{"compound": "La5InSn2", "space_group": "I4/mcm, tetragonal", "method": "DFT (r2SCAN)", "g(E_F) [per eV per atom]": 0.64}